Simulation summary

Calculations on the Au_{Zn} defect (site 5 of 6) in HgZn3S4 (P3m1) (with 16.7% gold) with DFT-r2SCAN yield a cell parameter a of 3.898 Å and a relative change in volume per atom of 1.528 %.